Task: estimate the HSE06 on r2SCAN geometries result for a Zn atom (neighbours O at 1.94, 1.96, 2.03 and 2.19 Å; nearest metal Zn at 3.08 Å; 7.52 Å from the defect) at an O vacancy holding one H (charge 0; as H on metal; the missing O was bonded to 2 In and 2 Zn; nearest metals In at 2.0 Å, Zn at 2.1 Å, Zn at 2.3 Å, In at 2.6 Å and Zn at 2.7 Å) in amorphous InZnO_x (In/Zn = 1/3) (remark: not checked against measurements; a learned potential made the glass; it may ionize in a larger cell; the isotropic part lacks core polarization; this form is never the stable one in HSE06).
Answer: isotropic ⁶⁷Zn hyperfine coupling 16.6 MHz, principal ⁶⁷Zn hyperfine value (smallest in size) 15.8 MHz, principal ⁶⁷Zn hyperfine value (middle in size) 16.1 MHz and principal ⁶⁷Zn hyperfine value (largest in size) 17.9 MHz

Task: estimate the LAK on r2SCAN geometries result for a Zn atom (neighbours O at 1.96, 1.98, 2.01 and 2.03 Å; nearest metal Zn at 3.06 Å; 2.44 Å from the defect) at interstitial H (charge 0; as unbonded H; nearest metals Zn at 2.4 Å, Ga at 2.6 Å, Ga at 2.7 Å, Ga at 2.7 Å and Ga at 2.8 Å) in amorphous GaZnO_x (Ga/Zn = 5/1) (remark: a learned potential made the glass; the isotropic part lacks core polarization; this form is never the stable one in HSE06).
Answer: isotropic ⁶⁷Zn hyperfine coupling -11.1 MHz, principal ⁶⁷Zn hyperfine value (smallest in size) -10.7 MHz, principal ⁶⁷Zn hyperfine value (middle in size) -11.3 MHz and principal ⁶⁷Zn hyperfine value (largest in size) -11.4 MHz